First-principles data

monoclinic HfO2 [P21/c, No. 14], Ti_i, overall spin moment 1 μB when the defect charge is +3, 0 μB when it is +2 / HISS (remark: the spin is unsure; a lower electronic state was found; the host also self-traps holes; such values missed their lab check) / vertical emission energy for radiative capture of a hole by the defect in charge state +2 2.75 eV / E_opt (vertical), hole photoionization to the valence band from charge +3 4.87 eV